Computed values

Task: estimate the GAM result for Ca3BiBrCl2 (space group P4/mmm).
Answer: elastic constant C13 11.38 GPa, elastic constant C33 64.04 GPa, elastic constant C44 14.22 GPa, Poisson's ratio (Hill average) 0.236, longitudinal speed of sound in a polycrystal 3.889 km/s and transverse speed of sound in a polycrystal 2.287 km/s

Task: estimate the r²SCAN result for rhombohedral HfZrRh2P2 (space group R3m).
Answer: formation energy -1.15 eV/atom

Q: What does GGA-PBEsol give for rhombohedral CoCuAl4 (space group R-3m) (constrained to the PtCuAl4 lattice)?
A: The resistivity from phonons at 300 K (in the basal plane) is 9.716 μΩ cm, the resistivity from phonons at 300 K (along c) is 14.53 μΩ cm, the electron-phonon coupling constant λ is 0.351 and the electrons' mean free path at 300 K is 9.996 nm.

Q: What does PET-OMat-S (machine-learned potential) give for monoclinic InGaAl2P2Sb2 (space group P2) ((001) plane strained biaxially by -1.2%)?
A: The energy relative to the unstrained cell is 2.062 meV/atom and the mean in-plane stress, positive in tension is -1.048 GPa.

Task: estimate the GGA-PBEsol result for hexagonal Ti2TaAlC2 (space group P63mc).
Answer: phonon-limited resistivity at 300 K 29.4 μΩ cm

Task: estimate the HSE result for monoclinic Bi2Si2O7 (space group C2/m) (at 12 GPa).
Answer: computed band gap 4.10 eV

Task: estimate the r²SCAN result for orthorhombic ordered Zn0.5Cd0.5Cl2 (space group P2221).
Answer: static dielectric constant 5.8

Q: What does EAM (force field) give for tetragonal TaMo4 (space group I4/m) (remark: without LO-TO splitting)?
A: The highest zone-center phonon frequency is 253 cm-1.